Simulation summary

Mn at the Σ9 (221)[1-10] symmetric tilt grain boundary in fcc Cu, substituting for Cu 0.5 Å from the boundary plane, one solute atom per 0.77 nm²
functional: r²SCAN
remark: this method missed its lab check
segregation energy ΔE_seg from a bulk Cu substitutional site (negative if bound): 0.15 eV